First-principles data

crystal	symmetry	system	theory	remark	DFT-RPBE H2 dissociation barrier relative to the adsorbed molecule [eV]	ETS for H2 dissociation in RPBE [eV]	dissociative chemisorption energy of H2 with fragments on neighbouring sites at the RPBE level [eV]
MoNi20Zn2B6	Fm-3m	(111) surface plane	RPBE	on (111), next to Ni	0.22	-0.15	-0.52